Simulation summary

Q: What does r2SCAN give for Au2IRb5 (space group I4/mcm)?
A: The EFG Vzz (Au) is -13.5 ×10²¹ V/m², the EFG asymmetry (Au) is 0.21, the abs(CQ) for Au is 179 MHz and the highest-frequency Au NQR line is 90.2 MHz.